{"compound": "Nb4Ti3N7", "space_group": "R-3m", "system": "under 1.5 GPa", "method": "r2SCAN", "near-Fermi-level density of states (DOS, window half-width ≈ 0.4 eV) [states/eV per atom]": 0.440}
{"compound": "Ta2SnO6", "space_group": "C2/c", "system": "+1% uniaxial strain along [010]", "method": "DD-r2SCANH", "calculated band-gap energy [eV]": 3.6}
{"compound": "ZnSnTe2", "space_group": "P6_3mc", "method": "HSE06", "effective mass of electrons [m_e]": 0.28}
{"compound": "Al2Te3", "space_group": "I41md", "system": "+2.4% uniaxial strain along [110]", "method": "PBEsol", "cell volume per atom [A^3/atom]": 35}
{"compound": "Au2In2Bi", "space_group": "P3m1", "system": "on the lattice of Au2In2Sb", "method": "r2SCAN", "calculated band-gap energy [eV]": 0.0}
{"compound": "V5ReFe4", "space_group": "P4/mmm", "method": "r2SCAN", "remark": "doubtful", "S-wave velocity of the polycrystalline material [km/s]": 3.448, "Debye temperature ΘD from the average sound velocity [K]": 483.0}
{"compound": "ZnPb3SSe3", "space_group": "Cm", "system": "at the lattice parameters of Pb3CdSSe3", "method": "r2SCAN", "K0 [GPa]": 20}
{"compound": "AlGa3TeSe3", "space_group": "P3m1", "system": "+0.5% (0001) biaxial strain", "method": "HSE06+D3", "calculated direct band gap [eV]": 1.318, "elastic strain energy [meV atom⁻¹]": 0.384, "average in-plane stress (σxx + σyy)/2 (tensile > 0) [GPa]": 0.536}
{"compound": "Hg2ZnTe3", "space_group": "P-3m1", "method": "HISS", "near-Fermi-level density of states (DOS, window half-width ≈ 0.2 eV) [states/eV per atom]": 0.426}
{"compound": "Pb2TiBaO6", "space_group": "P4mm", "method": "MACE-MPA-0 (machine-learned potential)", "cell volume per atom [A^3/atom]": 15}
{"compound": "C16H16N2Te4", "space_group": "P-1", "method": "r2SCAN+D3(BJ)", "crystallographic density Dx [g/cm³]": 2.650, "average distance from each atom to its closest neighbor [angstrom]": 1.238, "unit-cell parameter a [angstrom]": 6.543, "b-axis lattice constant [angstrom]": 7.995, "c-axis length [angstrom]": 9.654, "mean radius of the first coordination shell around the tellurium site [angstrom]": 2.081}
{"compound": "Ca3SrPo4", "space_group": "Pm-3m", "system": "+1.5% (110) biaxial strain", "method": "r2SCAN", "strong-absorption onset (α = 10 μm⁻¹) [eV]": 2.838, "optical reflectivity at a wavelength of 589 nm [%]": 24.41, "optical constant n at 589 nm": 2.953, "k at 589 nm": 0.005, "optical constant n at 193 nm": 1.246, "k at 193 nm": 2.342}
{"compound": "Ag3Cd", "space_group": "P6_3/mmc", "system": "+1.5% (0001) biaxial strain", "method": "r2SCAN", "out-of-plane strain ε⊥ for the (0001) orientation [%]": -1.532}
{"compound": "GeSi5", "space_group": "P2/c", "system": "+1% biaxial strain in the (001) plane", "method": "PBEsol", "cell volume per atom [A^3/atom]": 21}
{"compound": "Al4Pt2WTi", "space_group": "Pmm2", "system": "-2% (001) biaxial strain", "method": "r2SCAN", "longest Pt bond length in the first coordination shell [angstrom]": 2.879, "out-of-plane strain ε⊥ for the (001) orientation [%]": 1.755}
{"compound": "B1 aluminum nitride", "system": "-2% [110] uniaxial strain", "method": "WC", "directionally averaged hole effective mass (harmonic mean) [m_e]": 0.594}